tetragonal Ba4CuAgAu2O8 (I4/mmm, tetragonal) by MACE-MPA-0 (machine-learned potential) → formation energy -1.6 eV per atom
tetragonal ordered Hf2Ni2AlSb0.5As0.5 (I-4, tetragonal) by DFT-HSE06 → formation energy -0.8 eV per atom
orthorhombic Cd4OSe3 (Pmn21, orthorhombic) by BEEF-vdW → formation energy -0.7 eV per atom
orthorhombic Mn2SeSO8 (Amm2, orthorhombic) by DFT-PBEsol → formation energy -1.2 eV per atom
rhombohedral Ba2SrCu3As3 (R32, rhombohedral) by DFT-PBEsol → formation energy -0.8 eV per atom
Cd4ZnSe5 (R3m) by r2SCAN+D3(BJ) (remark: doubtful: it includes the strain energy of another functional's geometry) → formation energy -0.7 eV per atom
monoclinic TiSnS3Se (Cm, monoclinic) by rVV10 → formation energy -0.8 eV per atom
monoclinic Co4NiPtAl6 (C2/m, monoclinic) by DFT-HSE06 (remark: doubtful) → formation energy -0.7 eV per atom
hexagonal ZrNi3Ge2 (P63/mmc, hexagonal) by DFT (LDA) (remark: doubtful: it includes the strain energy of another functional's geometry) → formation energy -0.5 eV per atom
rhombohedral BaPdAgZn (R3m, rhombohedral) by r2SCAN-L (remark: doubtful: it includes the strain energy of another functional's geometry) → formation energy -0.4 eV per atom
tetragonal Ag8In (I4/mmm, tetragonal) by DFT-HSE06 (remark: doubtful: it includes the strain energy of another functional's geometry) → formation energy 0.0 eV per atom
triclinic NiPtSe4 (P1, triclinic) by DFT-PBEsol (remark: doubtful: it includes the strain energy of another functional's geometry) → formation energy -0.3 eV per atom
monoclinic Mn5Fe5Ga2 (C2/m, monoclinic) by DFT-PBEsol (remark: doubtful) → formation energy -0.1 eV per atom
triclinic MgGa2SeSTe2 (P1, triclinic) by DFT-PBEsol → formation energy -0.6 eV per atom
trigonal Hg4Mg8Te7SSe4 (P3m1, trigonal) by AM05 (remark: doubtful: it includes the strain energy of another functional's geometry) → formation energy -0.7 eV per atom
tetragonal Sc5In2Al (I4/mmm, tetragonal) by DFT (LDA) (remark: doubtful: it includes the strain energy of another functional's geometry) → formation energy -0.4 eV per atom
orthorhombic Cr2WPt (Ama2, orthorhombic) by DFT-r2SCAN (remark: doubtful: it includes the strain energy of another functional's geometry) → formation energy 0.1 eV per atom
monoclinic HfTa2Te6 (C2/m, monoclinic) by r2SCAN+D3(BJ) → formation energy -0.6 eV per atom
trigonal YSiTe3 (P-31m, trigonal), 2D sheet, layer count 1 by optB88-vdW (remark: doubtful: it includes the strain energy of another functional's geometry) → formation energy -0.7 eV per atom
ZrFe4SiGe (Cmmm) by rVV10 (remark: doubtful: it includes the strain energy of another functional's geometry) → formation energy -0.3 eV per atom
hexagonal Nb2IrCo3 (P63/mmc, hexagonal) by DFT (LDA) (remark: doubtful: it includes the strain energy of another functional's geometry) → formation energy -0.3 eV per atom
orthorhombic Y6Ru5Ag (Immm, orthorhombic) by DFT-PBEsol → formation energy -0.3 eV per atom
monoclinic uranyl metaborate (C2/c, monoclinic), 2D sheet, layer count 1 by r2SCAN+D3(BJ) → formation energy -2.8 eV per atom
CaLaRh2Sn4 (P-1) by r2SCAN+D3(BJ) → formation energy -0.8 eV per atom